DFT results

2H-MoS2 (P63/mmc) substitutionally doped with ruthenium to 7.7×10²⁰ cm⁻³ (4.17% of the molybdenum sites), bulk vdW solid, neutral dopant array, undoped-host lattice parameters from r2SCAN+rVV10, site point group mm2, SOC off
functional: TASK on r2SCAN+rVV10 geometries
remark: not checked against measurements; another form is close in energy, and other methods may prefer it
energy of the conduction valley at K relative to the valley between Γ and K (undoped host): -0.071 eV
change on doping in the energy of the conduction valley at K relative to the valley between Γ and K: -0.100 eV